According to DFT (r2SCAN), SnTe$_2$O$_6$ [Pa$\bar{3}$] has an energy of formation of -1.37 eV per atom. According to DFT (PBEsol), a sheet of PbBr2 has a mean distance to the nearest neighbour of 3.027 Å, a height between the outermost atoms of 3.337 Å, a lattice constant a of 4.374 Å and a mean distance from the Br site to its 3 nearest neighbours of 3.027 Å. According to PBE+U, Fe$_3$N$_4$ [Fd$\bar{3}$m] (on the lattice of Fe3O4) has a net moment of 0.36 μB per atom. According to PET-OMat-S (machine-learned potential), CoPtGeSi [Pm] has an energy of formation of -0.46 eV per atom. At the PBE+D3 level, Na$_3$As [Fm$\bar{3}$m] (remark: without LO-TO splitting) shows a top optical phonon of 181 cm⁻¹. According to DFT (r2SCAN), Zr2CN [P4/mmm] has a density of states within about 0.2 eV of the Fermi level of 0.237 states/eV per atom, a mean Fermi velocity of 8.481 10⁵ m/s, a shear modulus (Hill average) of 185.8 GPa, a Young's modulus (Hill average) of 446.3 GPa, an elastic constant C11 of 489.8 GPa and an elastic constant C12 of 142.7 GPa. At the optB88-vdW level, ordered K$_{0.5}$Li$_{0.5}$HTe [Pm] (-1.6% uniaxial strain along [001]) shows a computed band gap of 2.18 eV. According to MACE-MPA-0 (machine-learned potential), AgTaO$_3$ [Cmcm] (remark: doubtful: it relaxed to a cell whose proportions differ from the given one's by over 8%) has an energy of formation of -2.07 eV per atom. According to DFT (PBE), ordered Ta$_{0.5}$Nb$_{0.5}$VN$_2$ [Pm] (-1.5% uniaxial strain along [100]) has a longest distance from V to its first shell of neighbours of 2.246 Å and a mean transverse strain of 0.349 %. According to DFT (PBE), PbSi2 [C2/m] (+1.6% biaxial strain in the (001) plane) has a volume of 27.1 Å³ per atom. According to DFT (PBE), orthorhombic NiGe [Pnma] (+0.75% biaxial strain in the (001) plane) has a density of states within about 0.2 eV of the Fermi level of 0.317 states/eV per atom, an energy relative to the unstrained cell of 1.004 meV/atom and a mean in-plane stress, positive in tension of 1.583 GPa. According to DFT (r2SCAN), GeZn2O3 [P3m1] (on the lattice of CdZn2O3) has a computed band gap of 0.65 eV.